phonons at Γ and the response to a field (r2SCAN) predicts that double perovskite cesium sodium bismuth chloride has a static permittivity, as AMSET was given it of 9.8 and a polar phonon's effective energy of 18 meV.
r2SCAN+rVV10 predicts that ZnRbCl$_3$ [Cmc2$_1$] has an energy of formation of -1.81 eV/atom.
AMSET without the carriers' screening of phonons (r2SCAN's bands fitted to HSE06's, with spin-orbit coupling) predicts that CuZn2InSe4 [I-42m] has a share of polar phonons in the pure crystal's scattering of holes at 600 K of 97 %, a ratio of the best axis's peak power factor with holes at 600 K by AMSET to the worst axis's at that doping of 1.0, a peak power factor with holes at 600 K by AMSET along the best axis of 18.4 μW/(cm K²), a conductivity with 10¹⁹ holes per cm³ at 600 K by AMSET of 27 S/cm and a mobility with 10¹⁹ holes per cm³ at 600 K by AMSET of 17 cm²/(V s).
r2SCAN+rVV10 predicts that the (110) surface of Rb2PtSb [Cmcm] has a surface energy of 0.26 J/m2.
r²SCAN predicts that Sc4TaRu5 [P4/mmm] has a volume of 16.2 Å³/atom.
r²SCAN gives CaMgZn4 [F-43m] a bulk modulus of 61 GPa.
r²SCAN gives the ZrSc$_4$N$_5$(112) surface [I4/mmm] a surface energy of 1.79 J/m2.
r²SCAN gives YPt$_2$B$_2$C (yttrium platinum borocarbide) [I4/mmm] a spin polarisation of the current, negative for the minority spin of 0.00 %, a lowest plasma frequency of any direction of 4.98 eV, a highest plasma frequency of any direction of 5.16 eV, a resistivity times mean free path of 12.7 10⁻¹⁶ Ω m², a resistivity times mean free path, along the best axis of 12.7 10⁻¹⁶ Ω m² and a resistivity times mean free path, along the worst axis of 12.8 10⁻¹⁶ Ω m².
r²SCAN gives the (211) surface of MgHgGe2P4 [I-4] a surface energy of 0.75 J/m2.
r2SCAN+U predicts that MnNaKO$_2$ [Cccm] has a calculated band gap of 1.85 eV.
isotropic Eliashberg theory in r2SCAN predicts that GaCa [Cmcm] has a superconducting temperature by isotropic Eliashberg theory of 1.0 K.
r²SCAN predicts that AlRu$_3$Gd$_2$ [P6$_3$/mmc] has a largest atomic moment of 7.25 μB, a magnetisation of 1.31 T, a size of the spin polarisation at Fermi level of 8 % and a lead of parallel spins over the best other order of -55 meV per magnetic atom.
r2SCAN+rVV10 gives MoTeS [P$\bar{3}$m1] a volume of 21.9 Å³/atom.
r2SCAN+U with independent particles and r2SCAN+U's gap predicts that Mo$_3$Fe$_2$AgO$_{12}$ [P$\bar{1}$] has an electronic permittivity by independent particles of 5.24, an absorption coefficient at 589 nm of 0.26 per μm and a limiting solar efficiency of a film 30 nm thick of 1.9 %.
r²SCAN gives the In$_3$ScS$_6$(001) surface [I4$_1$/amd] an ionization energy of 6.19 eV.
HSE06 gives orthorhombic calcium bismuth tantalate an energy of formation of -2.43 eV/atom.
r2SCAN+rVV10 with independent particles and HSE06's gap, at long wavelengths gives HgAg$_2$SiSe$_2$S$_2$ [C2] a long-wave birefringence by independent particles of 0.069 and a long-wave refractive index by independent particles of 2.69.
optB86b-vdW predicts that In$_3$Mg$_5$ [Cmmm] has an energy of formation of -0.10 eV/atom.
r2SCAN+rVV10 gives the (111) surface of CaIn2Bi [P4/mmm] a work function of 3.84 eV.
r²SCAN gives CuNiCoGe$_2$ [Pmma] a calculated band gap of 0.00 eV.
r²SCAN gives Ag2Au2In [C2/c] a bulk modulus of 109 GPa.
r²SCAN predicts that NbCu$_3$Te$_3$S [R3m] has a net moment of 0.00 μB/atom.
r²SCAN predicts that ScZn$_2$SbO$_6$ [R3] has a strongest Raman line above 50 cm⁻¹ of 720 cm⁻¹, a scattering efficiency of the strongest Raman line above 50 cm⁻¹ of 133.0 10⁻⁹ per cm and steradian, a scattering efficiency of all the Raman lines above 50 cm⁻¹, longitudinal ones aside of 346.2 10⁻⁹ per cm and steradian, a share of the strongest Raman line in the spectrum's area of 38 % and a highest vibration at Γ, without the longitudinal shift of 720 cm⁻¹.
r²SCAN gives AlPd$_2$ [Pnma] a shear modulus of 58 GPa and a Young's modulus of 156 GPa.
r²SCAN predicts that Ta$_3$KO$_8$ [P2$_1$/c] has a lattice thermal conductivity along a at 300 K by the Boltzmann equation in r2SCAN of 1.59 W/(m K), a lattice thermal conductivity along b at 300 K by the Boltzmann equation in r2SCAN of 3.20 W/(m K), a lattice thermal conductivity along c at 300 K by the Boltzmann equation in r2SCAN of 1.48 W/(m K), a free path beyond which half of the heat is carried at 300 K by the Boltzmann equation in r2SCAN of 13.7 nm, a mean lattice thermal conductivity with one isotope of each element at 300 K by the Boltzmann equation in r2SCAN of 2.06 W/(m K) and a share of the heat-carrying phonons' scattering that is by four-phonon collisions at 300 K by the Boltzmann equation in r2SCAN of 8.7 %.
Boltzmann equation in r2SCAN, with In's mass set to 36 predicts that DyInO$_3$ (dysprosium indate) [P6$_3$cm] (temperature: 300, mass of: In, mass: 36.0) has a share of the lattice thermal conductivity that is tunnelling between modes at 300 K by the Boltzmann equation in r2SCAN, with one element's mass changed of 5.18 %, a share of the heat-carrying phonons' scattering that is by four-phonon collisions at 300 K by the Boltzmann equation in r2SCAN, with one element's mass changed of 3.7 %, a free path beyond which half of the heat is carried at 300 K by the Boltzmann equation in r2SCAN, with one element's mass changed of 127.0 nm, a lattice thermal conductivity along a at 300 K by the Boltzmann equation in r2SCAN, with one element's mass changed of 12.04 W/(m K), a lattice thermal conductivity along b at 300 K by the Boltzmann equation in r2SCAN, with one element's mass changed of 12.04 W/(m K) and a lattice thermal conductivity along c at 300 K by the Boltzmann equation in r2SCAN, with one element's mass changed of 11.74 W/(m K).
r2SCANh predicts that Ga$_2$Sr$_3$O$_6$ [I4/mmm] (remark: without LO-TO splitting) has a top optical phonon of 663 cm-1.
r²SCAN predicts that Al$_3$ZnMg$_2$ [P6$_3$/mmc] has a net moment of 0.00 μB/atom.
r2SCAN+rVV10, for one domain at 0 K predicts that AgAlTe$_2$ (silver aluminum telluride) [I$\bar{4}$2d] has a size of the longitudinal piezoelectric coefficient d along c of 0.0 pC/N.
r²SCAN gives HfNb2Mo [Fm-3m] a net moment of 0.00 μB/atom.
r²SCAN predicts that ScAuO$_2$ [P6$_3$/mmc] has a volume of 13.8 Å³/atom.
r²SCAN predicts that Zn$_2$Mg$_7$ [C2/m] (no spin) has a density of 2.73 g/cm³, a cohesive energy of 1.67 eV/atom and a states at Fermi level of 0.342 per eV per atom.